According to SevenNet-0 (machine-learned potential), spinel Cr₂Se₄Zn (-2.4% uniaxial strain parallel to [111]) has a V/N of 21.1 Å3/atom.

At the DFT (PBEsol) level, AuBiCo₂O₄ in C2/m ((001)-plane biaxial strain: -3%, cell clamped out of plane) shows a mean NN distance of 1.979 angstrom, a shortest Bi–neighbor distance in the first coordination shell of 2.263 angstrom and a longest Bi–neighbour distance in the first coordination sphere of 2.263 angstrom.

In the lab, NiO (Fm-3m) shows an ordered moment of 2 μB (rock salt, for Ni). According to r2SCAN meta-GGA, rock-salt NiO (remark: not the ground state) has a highest spin moment of any atom of 1.706 μB.

According to rigid-ion Morse (force field), ZnSnO3 in R3c (+1.5% uniaxial strain along [0001]) has a strain-induced change in total energy of 1.883 meV/atom and a uniaxial normal stress (compression negative) of 3.663 GPa.